* Cu$_3$AgGa$_2$Al$_2$Te$_8$ (space group C2, monoclinic): PBEsol heat of formation -0.26 eV atom⁻¹
* Cs$_6$Fe$_2$O$_5$ (space group Cm, monoclinic): rev-vdW-DF2+U maximum local spin moment 3.562 μB